Computed values

Calculations on a PtNiGeSi(100) slab (Pmn2₁, orthorhombic) (t_film = 5.4 Å) with WC (remark: doubtful: it includes the strain energy of another functional's geometry) yield a surface energy per unit area of 1.76 J m-2.
Calculations on a Ca₂AgSi(010) slab (Amm2, orthorhombic) (t_film = 7.8 Å) with DFT-LDA (remark: doubtful: it includes the strain energy of another functional's geometry) yield a surface energy per unit area of 0.89 J m-2.
With DFT (PBE), we obtain for the (11-20) surface of Pd2AgSn2 (P3m1) (8.9 Å film) (remark: doubtful: it includes the strain energy of another functional's geometry) a surface energy per unit area of 0.79 J m-2.
With r2SCAN meta-GGA, we obtain for the (100) surface of LuNi2Ge2 (I4/mmm) (8.1 Å film) a surface energy per unit area of 1.65 J m-2.
With MACE-MPA-0 (machine-learned potential), we obtain for a MgInAlO₄(112̄0) slab (R3m, rhombohedral) (t_film = 8.2 Å) a surface energy per unit area of 1.09 J m-2.
With PET-OMAD-S (machine-learned potential), we obtain for a ZrN(101̄0) slab (P6₃/mmc, hexagonal) (t_film = 5.5 Å) a surface energy per unit area of 2.05 J m-2.
Calculations on the (10-10) surface of PbSn2SSe2 (P-3m1) (14.5 Å film) with DFT (PBEsol) yield a surface energy per unit area of 0.41 J m-2.
With DFT (PBE), we obtain for a Li₂AuP(0001) slab (P6₃/mmc, hexagonal) (t_film = 11.7 Å) a surface energy per unit area of 0.39 J m-2.